First-principles data

RPBE//r2SCAN+rVV10 gives the etch step (*O)3SiF + HF(g) → (*O)2SiF2 + *OH (HF breaking the Si-O back bond; biaxially strained by -4%) on (101) surface of α-cristobalite SiO₂ with a single-silanol density of 4.9 nm⁻² (A_cell = 1.50 nm²) (remark: not checked against measurements) an adsorption energy before reaction (negative if bound) of -0.38 eV, a reaction energy (from the separated reactants to the product) of 0.62 eV and a reaction energy (from the separated reactants to the product, at the best site found) of -0.11 eV.

HSE06-D3(BJ)//r2SCAN+rVV10 with a CCSD(T) cluster correction predicts that the etch step (*Si)(*SiH)2Si(NH2) + HCl(g) → (*Si)(*SiH)SiCl(NH2) + *SiH2 (HCl breaking the Si-Si chain bond) on H-Si(110) surface with each top Si atom singly terminated (A_cell = 1.25 nm²) (remark: not checked against measurements) has an adsorption energy before reaction (negative if bound) of -0.31 eV and a reaction energy (from the separated reactants to the product) of 0.94 eV.

r2SCAN+rVV10 gives the reaction Ga(C2H5)3(g) → Ga(C2H5)2* + C2H5* (dissociative adsorption) at the two atoms of one dimer (bare Ge and bare Ge) on otherwise H-covered Ge(001) with a (2×1) reconstruction (in-plane supercell area 2.56 nm²) (remark: not checked against measurements) an adsorption energy before reaction (negative if bound) of -1.02 eV and a reaction energy (from the separated reactants to the product) of -2.50 eV.